Calculations on orthorhombic Pca2_1 HfO2 with Gd and Si on 12.5% and 6.25% of the cation sites and compensating V_O on 3.12% of the O sites (zero external stress, single Hf26Gd4Si2O62 SQS cell, concerted ferroelectric switching via tetragonal geometry) with HSE06 on r²SCAN+rVV10 geometries (remark: not checked against measurements; the polar phase is strongly distorted; includes an atom's hop to another site; the tetragonal structure is distorted) yield a switching barrier of 78.8 meV per formula unit.
With HSE06 on r²SCAN+rVV10 geometries, we obtain for the polar Pca2₁ phase of HfO2 with 6.25 cat.% Ca and 12.5 cat.% Ta (mechanically free, single SQS configuration Hf26Ta4Ca2O64, uniform polarization flip, spacer layers turn polar and polar layers turn into spacers) (remark: not checked against measurements; may be too low, as this method's own top may lie elsewhere) a switching barrier of 25.3 meV per formula unit.
Calculations on polar o-Hf0.5Zr0.5O2 with 6.25% of the cations replaced by Pr and 1.56% of the O sites left vacant as compensation (zero stress, one Hf15Zr15Pr2O63 SQS supercell, coherent switching, oxygen moving across the cation planes, Pbcm pathway) with r²SCAN (remark: not checked against measurements) yield a switching barrier of 147.4 meV per formula unit, an energy of the reversed state relative to the start, with the dopants left in place of 5.5 meV per formula unit and a spontaneous polarization (half the charge switched along c) of 66.8 μC/cm².
With r²SCAN, we obtain for polar orthorhombic (Pca21) HfO2 with Sn on 6.25% of the cation sites (biaxially strained (0%) (001) film, single Hf30Sn2O64 SQS, coherent polarization reversal, O-crossing path through Pbcm (cation planes traversed)) (remark: not checked against measurements) a switching barrier of 182.9 meV per formula unit, an energy of the reversed state relative to the start, with the dopants left in place of 0.2 meV per formula unit and a spontaneous polarization (half the charge switched along c) of 71.3 μC/cm².